Sc2HfB6 [P6/mmm] | DFT-PBEsol | density of states within about 0.4 eV of the Fermi energy 0.244 states/eV per atom
niobium cobalt silicide Nb2CoSi2 [C2/m], Al_Co, 1 in 6 | HSEsol | density of states within about 0.4 eV of the Fermi energy 0.338 states/eV per atom
platinum nickel germanide PtNiGe2 [P2_1/m], Au_Pt, 12.5% Au | rev-vdW-DF2 | density of states within about 0.4 eV of the Fermi energy 0.364 states/eV per atom
TiNiSi4 [C2/m], neutral Ni-on-Si antisite (next to 1 Ni, 3 Si and 3 Ti), 36-atom cell | DFT-HSE06 | density of states within about 0.4 eV of the Fermi energy 0.273 states/eV per atom